GGA-PBE run on SiGe (space group P3m1) finished: lattice parameter a = 3.971 Å, unit-cell edge length c = 9.711 Å, ρ_calc = 3.784 g/cm^3, mean nearest-neighbor separation = 2.407 Å, closest interatomic contact involving silicon = 2.362 Å
MACE-MPA-0 (machine-learned potential) run on vacancy-ordered double perovskite Cs2PdI6, +1% strain applied along the [110] axis finished: energy relative to the unstrained structure = 0.088 meV per atom, σ_uniaxial (tensile > 0) = 0.063 GPa
GGA-PBEsol run on RuCo2Ni2Si10 (space group R-3m), (0001) biaxial strain, ε = +2% finished: mean atomic volume = 13 Å^3/atom
PBE+D3(BJ) run on Al2TeSe (space group R3m) (remark: doubtful) finished: static k value = 9